DFT results

Crystal & Symmetry & Case & Method & Remark & Result \\
\hline
a-Si:H supercell of composition H$_{12}$Si$_{108}$ (hydrogen atomic fraction 10%) & - & one H2 molecule, at one cell's lowest site, centred 2.7 Å from the nearest atom of the undisturbed glass, closest contact H to H 2.37 Å & r2SCAN on r2SCAN+rVV10 geometries & not checked against measurements; a learned potential made the glass & solution energy (from the free gas, negative if bound) -0.03 eV \\
additional Ru atom dissolved in a-SiC:H (42% H) & - & charge -1, Fermi level at mid-gap, mean over cells' lowest sites & r²SCAN & not checked against measurements; the glass is a bond-switching model & solution energy (against bulk Ru) 1.63 eV; solution energy (against a free Ru atom) -4.64 eV \\
low-density amorphous SiO$_{2}$ & - & one HF molecule, at one cell's lowest site, centred 2.54 Å from the nearest atom of the undisturbed glass, closest contact H to O 1.64 Å & r2SCAN on r2SCAN+rVV10 geometries & not checked against measurements; the glass is a bond-switching model & solution energy (from the free gas, negative if bound) -0.38 eV \\
amorphous SiCN:H dielectric whose H atomic fraction is 21% (represented by Si$_{46}$N$_{32}$C$_{26}$H$_{28}$) & - & one H2O molecule, at one cell's lowest site, centred 2.02 Å from the nearest atom of the undisturbed glass, closest contact H to H 1.67 Å & rev-vdW-DF2 on r2SCAN+rVV10 geometries & not checked against measurements; the glass is a bond-switching model; bonds of the glass change; for the intact gas, which may also react with the glass & solution energy (from the free gas, negative if bound) -1.01 eV \\
TaC & Fm$\bar{3}$m & substitutional Al impurity at the C site & RPBE on r2SCAN geometries & not checked against measurements & solution energy (against bulk Al and diamond) 5.57 eV \\
AlNi & Pm$\bar{3}$m & S in an interstitial position, most stable site, S taken from S2 gas & PBEsol on rescaled r2SCAN geometries & not checked against measurements & solution energy (without zero-point energy) 2.96 eV; solution energy (with zero-point energy from r2SCAN) 3.00 eV \\
Ti5Si3 & P63/mcm & interstitial O, most stable site, O next to 6 Ti, O taken from H2O with release of H2 & RPBE on rescaled r2SCAN geometries & not checked against measurements & solution energy (without zero-point energy) -2.47 eV; solution energy (with zero-point energy from r2SCAN) -2.70 eV \\
Ni atom dissolved interstitially in amorphous Al$_{2}$O$_{3}$ & - & charge 0, mean over cells' lowest sites & r²SCAN & not checked against measurements; a learned potential made the glass & solution energy (against bulk Ni) 2.46 eV; solution energy (against a free Ni atom) -2.14 eV \\
AlRh & Pm$\bar{3}$m & B bound to the Al vacancy, B next to 4 Rh and 1 Al, including the vacancy's formation, B taken from B2H6 with release of H2, removed Al referred to the pure element & r²SCAN & not checked against measurements & solution energy (without zero-point energy) 3.37 eV; solution energy (with zero-point energy) 3.00 eV \\
TiSi$_{2}$ & Fddd & substitutional Zn impurity at the Si site & r²SCAN & not checked against measurements & solution energy (against bulk Zn and bulk Si) 1.07 eV \\
an extra Mg atom in amorphous TiN & - & relaxed from the largest voids, mean over sites & PBEsol on r2SCAN geometries & not checked against measurements; a learned potential made the glass & solution energy (against bulk Mg) -0.15 eV \\
organosilicate glass (SiCOH) with one methyl group to three Si (modelled as Si30C10O55H30) & - & one triplet O2 molecule, at one cell's lowest site, centred 2.65 Å from the nearest atom of the undisturbed glass, closest contact O to H 2.66 Å & rev-vdW-DF2 on r2SCAN+rVV10 geometries & not checked against measurements; the glass is a bond-switching model; the search can miss sites where the gas takes an electron or reacts & solution energy (from the free gas, negative if bound) -0.18 eV \\